Formula  Space group  Theory  Directionally averaged hole effective mass (harmonic mean) [m₀]
Mg2Ge2P3As  C2  WC  0.239
ordered Sc0.625Al0.375N  R-3m, no. 166  r²SCAN  0.458